compound & symmetry & case & theory & remark & result \\
\hline
asymmetric 33.6° grain boundary (-2 -13 5)/(-3 -3 2) (Σ33) in L12 Zr3Al & - & - & r²SCAN & a lower structure may exist; may depend on the cell's size & excess volume per area 0.21 Å; shortest Al-Al distance 2.57 Å; shortest Al-Zr distance 2.72 Å; shortest Zr-Zr distance 2.76 Å \\
bare, unpassivated (-111) surface of the monoclinic polymorph of ZrO$_{2}$ & - & Si atom (bonded to 4 H, and to O of the surface) of intact adsorbed SiH4, adsorbed at a surface density of 0.75 × 10¹⁴ per cm² & HSE06 ΔSCF on r2SCAN+rVV10 geometries & its lab check passed, but had no case like this; at best metastable, as a reacted form is lower & core-level Si 2p3/2 binding energy (from the vacuum level of the adsorbate-free surface, calibrated to one measured line) 105.64 eV \\
bare TiN(100) surface & - & Cl atom (bonded to Ti of the surface) of reacted SiMe2Cl2 (split into C2H6ClSi (on Ti) and Cl (on Ti)), adsorbed at a surface density of 0.86 × 10¹⁴ per cm² & r2SCAN+rVV10 & other products may be lower & bond length Cl-Ti (to the surface) 2.36 Å; height above the adsorbate-free surface's top heavy atom 2.4 Å \\
Zn_i near the a-HfO$_{2}$/a-InGaZn$_{4}$O$_{7}$ interface & - & 3.9 Å into the amorphous InGaZn4O7 from interface 2, bonded to 4 O at charge +2 & TASK & one site in one model; shallow levels aren't counted; the defect moves or rebonds away from this site & stable charge across the gap of amorphous InGaZn4O7 2 e \\
Ge–O bond cleavage in Ge(OGeH$_{3}$)(OH)$_{2}$-OGeH$_{3}$ (a cluster model of GeO$_{2}$) by H$_{3}$PO$_{4}$ in aqueous solution & - & 3 additional explicit water molecules, 1 M etchant, associative mechanism & PBE0-D3(BJ)/SMD//B3LYP-D4 & this method missed its lab check; the change with temperature is unreliable & log10 of the Eyring rate per bond in s⁻¹ (80 °C, 1 mol/L of etchant) 6.5; log10 of the Eyring rate per bond in s⁻¹ (160 °C, 1 mol/L of etchant) 5.6 \\
diffusion of the pair of substitutional S and a vacancy on Si sites along the coincidence interface of Si-terminated CoSi2(111) with Ta-terminated WC-type TaN(0001) & - & 7:12 lattice match, 10.9° rotation, strains of -2.2% and -2.2% in TaN & GGA-PBEsol & the same calculation in r2SCAN missed its lab check; an idealized interface & segregation energy from the same defect in bulk CoSi2 (negative if bound) -1.93 eV \\
reaction Ru(cymene)(chd)* → Ru(cymene)* + chd* on Ru(0001) precovered with 5.7 CO per nm² & - & 1.59 nm² cell, chd: 1,3-cyclohexadiene, cymene: p-cymene & r2SCAN+rVV10//rev-vdW-DF2 & the same calculation in rev-vdW-DF2 missed its lab check on clean surfaces' barriers; the barrier may be too high, as the path starts above the reactants' lowest state; the path may rise further; any barrier to entering the layer is left out; only an estimate, as no saddle converged & energy of the transition state relative to the gas-phase reactant -0.84 eV \\
galena (PbS) & No. 225 & F interstitial defect & DD-RSH-CAM & a lower state may be missing; this method missed its lab check & highest stable charge 0.00 e; lowest stable charge -1 e \\